DFT results

the aqueous cleavage of the Sb-O bond of Sb(OH)2-OSb(OH)2 (a cluster model of the native oxide of a III-V compound of Sb) by water (3 further explicit waters, in pure water, associative path) was studied in LC-ωPBE-D3(BJ)/SMD//B3LYP-D4 (remark: this method missed its lab check), where its Gibbs free energy barrier at 25 °C (largest rise from the reactants or any preceding minimum) equals 72.8 kJ/mol and its log10(k_Eyring/s⁻¹) per bond at 25 °C in pure water equals 0.0.